Task: estimate the r2SCAN result for an In atom (bonded to 5 O; to 6 O without the defect; 2.55 Å from the defect) at an O vacancy holding one H (charge -1; as H on metal; the missing O was bonded to 3 In and 1 Ga; nearest metals In at 2.0 Å, Ga at 2.1 Å, In at 2.5 Å, In at 3.3 Å and In at 3.6 Å) in amorphous In-Ga-O with In:Ga = 3:1 (remark: not checked against measurements; a learned potential made the glass; it may ionize in a larger cell; metals trap two of the electrons, and in HSE06 such forms are almost never as stable as charge +1; includes a lasting rearrangement of the glass; without the cell's charged background, about 0.2 eV higher per unit of positive charge; with the core hole its sign may differ).
Answer: initial-state In 1s core-level binding energy shift relative to the In average in the defect-free film 0.25 eV and initial-state In 1s core-level binding energy shift relative to the same atom in the defect-free structure -0.03 eV

Task: estimate the r2SCAN result for an In atom (bonded to 5 O; 2.64 Å from the defect) at an O vacancy holding two H (charge +2; as one H on metal and a hydroxyl; the missing O was bonded to 2 Ga and 1 Zn; nearest metals Ga at 2.0 Å, Zn at 2.1 Å, Ga at 2.5 Å, Ga at 3.1 Å and In at 3.4 Å) in amorphous InGaZnO4 (remark: not checked against measurements; a learned potential made the glass; without the cell's charged background, about 0.2 eV higher per unit of positive charge; with the core hole its sign may differ).
Answer: initial-state In 1s core-level binding energy shift relative to the In average in the defect-free film 0.32 eV and initial-state In 1s core-level binding energy shift relative to the same atom in the defect-free structure 0.52 eV